First-principles data

Q: What does PET-OMAD-S (machine-learned potential) give for hexagonal LiIO3?
A: The elastic tensor component C44 is 33.42 GPa, the isotropic Poisson ratio (VRH) is 0.190, the longitudinal wave velocity of the polycrystalline aggregate is 4.065 km s⁻¹, the speed of sound (shear waves, polycrystal) is 2.515 km s⁻¹ and the θ_D from elastic constants is 354.6 K.
In the lab, it shows a C44 of 18.2 GPa (point group 6, single crystal), a Poisson's ratio of 0.23, a longitudinal speed of sound of 3.864 km/s (hexagonal, 298 K, Hill average of single-crystal elastic constants), a transverse speed of sound of 2.24 km/s (hexagonal, 298 K, Hill average of measured adiabatic single-crystal elastic constants) and a Debye temperature of 311.2 K (hexagonal, 298 K, from elastic constants, Hill average of measured adiabatic single-crystal elastic constants).

Task: estimate the GGA-PBEsol result for L12 Pt3Sn [Pm-3m] (at 9 GPa).
Answer: elastic tensor component C44 96.55 GPa, isotropic Poisson ratio (VRH) 0.366, longitudinal wave velocity of the polycrystalline aggregate 4.538 km s⁻¹, speed of sound (shear waves, polycrystal) 2.088 km s⁻¹ and θ_D from elastic constants 280.8 K

Q: What does PET-OMAD-S (machine-learned potential) give for Na2HgO2 [I4/mmm]?
A: The elastic tensor component C44 is 20.38 GPa, the isotropic Poisson ratio (VRH) is 0.242, the longitudinal wave velocity of the polycrystalline aggregate is 3.705 km s⁻¹, the speed of sound (shear waves, polycrystal) is 2.163 km s⁻¹ and the θ_D from elastic constants is 286.8 K.

Task: estimate the r²SCAN result for rock-salt ScS.
Answer: elastic tensor component C44 37.91 GPa, polarization-averaged intraband plasma energy 6.686 eV, direction-averaged resistivity scaling figure of merit (ρ_0λ) 8.671 10⁻¹⁶ Ω m², isotropic Poisson ratio (VRH) 0.267, longitudinal wave velocity of the polycrystalline aggregate 7.166 km s⁻¹ and speed of sound (shear waves, polycrystal) 4.042 km s⁻¹